Q: What does PET-OMat-S (machine-learned potential) give for Co7 Cu1 Ta3 Ti1 [#156]?
A: The shear modulus (VRH average) is 78.54 GPa, the Hill Young's modulus E_H is 208.2 GPa, the stiffness matrix element C11 is 343.3 GPa, the stiffness matrix element C12 is 131.0 GPa, the stiffness matrix element C13 is 132.3 GPa and the stiffness matrix element C33 is 316.2 GPa.

Q: What does PET-OMat-S (machine-learned potential) give for Ir3 O6 Rb1 [#12]?
A: The incompressibility is 55 GPa.

Q: What does HSE06 give for Ca1 Ge1 Zn1 [#194]?
A: The stiffness matrix element C33 is 64.31 GPa, the stiffness matrix element C44 is 37.78 GPa, the isotropic Poisson ratio (VRH) is 0.172, the longitudinal acoustic velocity (polycrystalline average) is 5.007 km s⁻¹, the polycrystalline transverse sound velocity is 3.150 km s⁻¹ and the θ_D from elastic constants is 368.3 K.

Q: What does PET-OMat-S+D3(BJ) (machine-learned potential) give for SnF4 (tin tetrafluoride) [#15] (at 1 gigapascals)?
A: The lowest Γ-point phonon frequency excluding acoustic modes (imaginary reported as negative) is 110.9 cm^-1.

Q: What does PET-OMat-S (machine-learned potential) give for Cd1 Te2 Zn1 [#115] (uniaxial strain ε = -1.5% along [110])?
A: The cell volume per atom is 32.7 Å³/atom.

Task: estimate the PBEsol result for LiNbPtZn [F-43m].
Answer: formation energy per atom -0.46 eV/atom

Q: What does PBEsol give for Al1 Ga2 In4 P7 [#160]?
A: The computed direct band gap is 0.720 eV.

Task: estimate the r2SCAN result for Cu3 Fe6 Ni2 Pd1 [#123] ((001)-plane biaxial strain: -1.5%).
Answer: computed bandgap energy 0.00 eV

Q: What does r2SCAN give for Hf3TiO8 [Pmmm] (at 4.5 GPa)?
A: The maximum first-shell Ti–neighbour separation r_max is 2.124 angstrom and the ΔV/V_0 is -1.569 %.

Q: What does LAK give for TaMo3Se6Te2 [P3m1]?
A: The near-Fermi-level density of states (DOS, window half-width ≈ 0.4 eV) is 0.184 states/eV per atom, the spin polarisation near the Fermi level is -6.99 % and the largest local magnetic moment (spin contribution) is 0.443 Bohr magnetons.

Q: What does PBEsol+DMFT give for Mo3 S7 Se1 Ta1 [#156]?
A: The long-time d-shell moment in the paramagnet (maximum over sites) is 0.038 Bohr magnetons, the largest instantaneous d-shell magnetic moment is 1.741 Bohr magnetons and the m*/m_band is 1.006.

Q: What does PBEsol give for C4 Ta3 Ti1 [#12]?
A: The near-Fermi-level density of states (DOS, window half-width ≈ 0.2 eV) is 0.307 states/eV per atom.

Q: What does HSE06 give for C5H12Te4 [I-4]?
A: The electron effective mass is 0.95 m_e.

Q: What does EV93 give for Ag1 Cu1 Ga2 O4 [#187] (remark: doubtful)?
A: The harmonic mean of the directional hole effective masses is 4.952 m_e.

Q: What does rSCAN give for Te1 Ti7 [#225]?
A: The near-Fermi-level density of states (DOS, window half-width ≈ 0.2 eV) is 1.283 states/eV per atom.

Q: What does SOGGA give for Hf1 In6 Zr1 [#123] (remark: doubtful: it includes the strain energy of another functional's geometry)?
A: The relative energy E_rel (reference: P4/nmm ordering) is 0.031 meV atom⁻¹.

Q: What does LDA give for CTe2 [Pbcn] (-2.4% biaxial strain in the (001) plane)?
A: The computed direct band gap is 0.917 eV.

Q: What does r2SCAN give for stannite Cu2CdGeTe4 ((001)-plane biaxial strain: -1.2%)?
A: The ε_zz (z normal to the (001) plane) is 1.488 %.

Q: What does LDA give for Fe (elemental iron) [#225] (uniaxial strain ε = +1.5% along [111]) (remark: doubtful)?
A: The magnetic moment is 0.00 μB/atom.
As measured, unstrained Fe (Im-3m) has a saturation moment per atom of 2.22 μB (ground state).

Q: What does mBJ give for Mg3 O8 Sb2 [#64] (remark: doubtful)?
A: The harmonic mean of the directional hole effective masses is 3.175 m_e.

Task: estimate the r2SCAN result for Ag3 Co5 Ir2 [#156].
Answer: magnetic moment 1.09 μB/atom

Task: estimate the HSE06 result for CdAl4Sb4Se [R3m].
Answer: computed bandgap energy 1.52 eV

Q: What does PBEsol give for Ge1 Li2 Te3 [#1]?
A: The electron effective mass is 0.50 m_e.

Q: What does r2SCAN+D3(BJ) give for S1 Sb2 Se2 [#164] (remark: doubtful: the gap is so narrow that the bands may be inverted)?
A: The electron effective mass is 0.13 m_e.